At the r2SCAN+D4 level, tetragonal SrCs2F4 (space group I4/mmm, tetragonal) (at 4 GPa) shows a calculated smallest direct gap of 6.923 eV.